{"formula": "5-atom iridium nucleus on the surface of monolayer WS2", "case": "putative global minimum, unreacted with the surface", "xc": "rev-vdW-DF2", "remark": "the same calculation in r2SCAN+rVV10 missed its lab check; rests on an intact structure that is metastable against reacting with the surface", "energy cost of dividing into two surface-bound clusters with 3 and 2 atoms [eV]": 4.47}
{"formula": "5-atom tungsten cluster on the bare (0001) face of β-Si3N4", "case": "putative global minimum, unreacted with the surface", "xc": "r2SCAN+rVV10", "remark": "this method missed its lab check; rests on an intact structure that is metastable against reacting with the surface; the surface is metastable, as it has a lower form; the flat form isn't level", "energy cost of dividing into two surface-bound clusters with 3 and 2 atoms [eV]": -0.91}
{"formula": "5-atom iron nucleus on the surface of monolayer WSe2", "case": "putative global minimum, unreacted with the surface", "xc": "GGA-PBEsol", "remark": "the same calculation in r2SCAN+rVV10 missed its lab check; rests on an intact structure that is metastable against reacting with the surface", "energy cost of dividing into two surface-bound clusters with 3 and 2 atoms [eV]": 2.92}
{"formula": "5-atom Pd cluster on CH3-terminated Si(111), with one CH3 per top-layer Si atom", "case": "putative global minimum, unreacted with the surface", "xc": "r2SCAN+rVV10", "remark": "this method missed its lab check; may include a change of the surface itself; a much lower form may have been missed; rests on an intact structure that is metastable against reacting with the surface", "energy cost of dividing into two surface-bound clusters with 3 and 2 atoms [eV]": 2.48}
{"formula": "5-atom molybdenum cluster on the bare (001) face of β-Mo2N", "case": "putative global minimum, unreacted with the surface", "xc": "GGA-PBEsol", "remark": "the same calculation in r2SCAN+rVV10 missed its lab check; rests on an intact structure that is metastable against reacting with the surface", "energy cost of dividing into two surface-bound clusters with 3 and 2 atoms [eV]": 1.86}
{"formula": "cluster of 5 Ta atoms on the bare TaC(100) surface", "case": "putative global minimum, unreacted with the surface", "xc": "GGA-PBEsol", "remark": "the same calculation in r2SCAN+rVV10 missed its lab check; rests on an intact structure that is metastable against reacting with the surface", "energy cost of dividing into two surface-bound clusters with 3 and 2 atoms [eV]": 2.79}
{"formula": "5-atom tungsten nucleus on the surface of monolayer MoTe2", "case": "putative global minimum, unreacted with the surface", "xc": "rev-vdW-DF2", "remark": "the same calculation in r2SCAN+rVV10 missed its lab check; rests on an intact structure that is metastable against reacting with the surface", "energy cost of dividing into two surface-bound clusters with 3 and 2 atoms [eV]": 6.03}
{"formula": "cluster of 5 Mo atoms on the bare NiAl(110) surface", "case": "putative global minimum, unreacted with the surface", "xc": "RPBE", "remark": "the same calculation in r2SCAN+rVV10 missed its lab check; rests on an intact structure that is metastable against reacting with the surface", "energy cost of dividing into two surface-bound clusters with 3 and 2 atoms [eV]": 1.45}